First-principles data

triclinic BaZnP2O7 [P-1, triclinic] by HSE06+D3 → static εr 8.7
tetragonal CeRu2Si2 [I4/mmm, tetragonal] by r2SCAN0 → Ce spin magnetic moment ms 0.99 μB
InN by SCAN → bulk modulus K 140 GPa; vs measured: bulk modulus = 140 GPa (wurtzite, 300 K, adiabatic, derived from measured elastic constants)
wurtzite-derived ZnSiN2 by B3LYP → cell volume per atom 10.5 Å³ per atom